{"formula": "CuAlSn2P4", "sg": "I-4", "xc": "PET-MAD-S 1.6 (machine-learned potential)", "lowest zone-centre optic mode frequency (negative when imaginary) [cm-1]": 88.70}
{"formula": "MnFeTiO5", "sg": "Cm", "xc": "PET-OMat-S (machine-learned potential)", "lowest zone-centre optic mode frequency (negative when imaginary) [cm-1]": 98.70}
{"formula": "cobalt bromide", "case": "two-dimensional crystal", "xc": "r²SCAN+rVV10", "remark": "not the ground state; doubtful", "lowest zone-centre optic mode frequency (negative when imaginary) [cm-1]": 97.49}
{"formula": "PbSnAsBi", "sg": "R3m", "xc": "PET-MAD-S 1.6 (machine-learned potential)", "lowest zone-centre optic mode frequency (negative when imaginary) [cm-1]": 27.43}
{"formula": "BiSbSe3", "case": "sheet", "xc": "PET-MAD-S 1.6+D3(BJ) (machine-learned potential)", "lowest zone-centre optic mode frequency (negative when imaginary) [cm-1]": 42.53}
{"formula": "Ba2SrTi3O9", "sg": "Pmm2", "xc": "DFT-r2SCAN", "lowest zone-centre optic mode frequency (negative when imaginary) [cm-1]": -106.9}
{"formula": "BaGa2ZrO6", "sg": "P4/mmm", "xc": "PET-OMat-S (machine-learned potential)", "lowest zone-centre optic mode frequency (negative when imaginary) [cm-1]": -284.0}
{"formula": "Ti12Pb2TlSn", "sg": "P-6m2", "xc": "DFT-PBEsol", "lowest zone-centre optic mode frequency (negative when imaginary) [cm-1]": 66.50}
{"formula": "Al4P2AsSb", "sg": "Pmm2", "case": "+2% strain applied along the [010] axis", "xc": "DFT-PBEsol", "lowest zone-centre optic mode frequency (negative when imaginary) [cm-1]": 69.35}
{"formula": "tetragonal BTO", "sg": "P4mm", "xc": "PET-OMAD-S (machine-learned potential)", "lowest zone-centre optic mode frequency (negative when imaginary) [cm-1]": -115.0}
{"formula": "copper gallium oxide", "sg": "Cmmm", "xc": "SevenNet-l3i5 (machine-learned potential)", "lowest zone-centre optic mode frequency (negative when imaginary) [cm-1]": -78.61}
{"formula": "GaAlAsSb", "sg": "R3m", "xc": "PET-OMat-S (machine-learned potential)", "lowest zone-centre optic mode frequency (negative when imaginary) [cm-1]": 38.19}
{"formula": "Fe2Pd3", "sg": "I4/mmm", "xc": "PET-OMat-S (machine-learned potential)", "lowest zone-centre optic mode frequency (negative when imaginary) [cm-1]": 96.65}
{"formula": "BiSbSe2Te", "case": "sheet, +1% biaxial strain in its plane", "xc": "DFT-PBE", "lowest zone-centre optic mode frequency (negative when imaginary) [cm-1]": 42.94}
{"formula": "Sc2InAlN4", "sg": "C2/m", "case": "+1.6% strain applied along the [100] axis", "xc": "PET-OMat-S (machine-learned potential)", "lowest zone-centre optic mode frequency (negative when imaginary) [cm-1]": 132.8}
{"formula": "Ba3AsBi", "sg": "P63/mmc", "xc": "DFT-PBE", "lowest zone-centre optic mode frequency (negative when imaginary) [cm-1]": -31.22}
{"formula": "zinc blende beryllium sulphide", "sg": "F-43m", "case": "-3% strain applied along the [001] axis", "xc": "DFT-r2SCAN", "lowest zone-centre optic mode frequency (negative when imaginary) [cm-1]": 572.0, "⟨ε∞⟩": 4.966, "direction-averaged n(0)": 2.228, "Δn (ne − no)": -0.025}
{"formula": "In2GaSb2As", "sg": "Cm", "xc": "PET-MAD-S 1.6 (machine-learned potential)", "lowest zone-centre optic mode frequency (negative when imaginary) [cm-1]": 50.38}
{"formula": "ordered Sn0.5Ge0.25Si0.25", "sg": "P3m1", "case": "at a pressure of 3 GPa", "xc": "DFT-PBE", "lowest zone-centre optic mode frequency (negative when imaginary) [cm-1]": 37.00}
{"formula": "YPdZnAl", "sg": "F-43m", "xc": "DFT-PBE", "lowest zone-centre optic mode frequency (negative when imaginary) [cm-1]": 88.64}
{"formula": "SrCaPI", "sg": "Pmm2", "case": "at a pressure of 4.5 GPa", "xc": "DFT-PBEsol", "lowest zone-centre optic mode frequency (negative when imaginary) [cm-1]": -58.67}
{"formula": "CoPd2Fe", "sg": "P4/mmm", "xc": "PET-OMat-S (machine-learned potential)", "lowest zone-centre optic mode frequency (negative when imaginary) [cm-1]": 117.3}
{"formula": "AuNiB", "sg": "Pmn21", "xc": "WC", "lowest zone-centre optic mode frequency (negative when imaginary) [cm-1]": 80.59}
{"formula": "ordered Ta0.5Nb0.5N", "sg": "P-6m2", "xc": "r²SCAN+D3(BJ)-ATM", "lowest zone-centre optic mode frequency (negative when imaginary) [cm-1]": 151.4}
{"formula": "LaRu3Si2", "sg": "P6/mmm", "xc": "PET-MAD-S 1.6 (machine-learned potential)", "lowest zone-centre optic mode frequency (negative when imaginary) [cm-1]": 64.86}
{"formula": "ordered W0.5Mo0.5Se2", "case": "two-dimensional crystal, in-plane uniaxial ε = +1.5%, ⊥ shortest lattice translation, other dimensions kept constant", "xc": "GFN1-xTB (tight binding)", "lowest zone-centre optic mode frequency (negative when imaginary) [cm-1]": 87.55}
{"formula": "AgCu2Bi", "sg": "F-43m", "case": "using the AgCu2Sn cell parameters", "xc": "DFT-PBEsol", "lowest zone-centre optic mode frequency (negative when imaginary) [cm-1]": 101.0}
{"formula": "Ga2AlAs3", "sg": "P3m1", "xc": "MACE-MPA-0 (machine-learned potential)", "lowest zone-centre optic mode frequency (negative when imaginary) [cm-1]": 55.43}
{"formula": "KMgSb", "sg": "P4/nmm", "case": "biaxially strained by -1.5% in the (001) plane", "xc": "DFT (LDA)", "lowest zone-centre optic mode frequency (negative when imaginary) [cm-1]": 77.32, "⟨ε∞⟩": 7.784, "direction-averaged n(0)": 2.790}
{"formula": "molybdenum diselenide", "case": "two-dimensional crystal, +1% uniaxial strain along the shortest lattice vector, other dimensions fixed", "xc": "GFN1-xTB (tight binding)", "lowest zone-centre optic mode frequency (negative when imaginary) [cm-1]": 138.6}
{"formula": "HfNbCSi", "sg": "R3m", "xc": "PET-MAD-S 1.6 (machine-learned potential)", "lowest zone-centre optic mode frequency (negative when imaginary) [cm-1]": 144.7}
{"formula": "NiAs-type SnCu", "sg": "P63/mmc", "case": "-3% uniaxial strain along [0001]", "xc": "PET-OMat-S (machine-learned potential)", "lowest zone-centre optic mode frequency (negative when imaginary) [cm-1]": 108.7}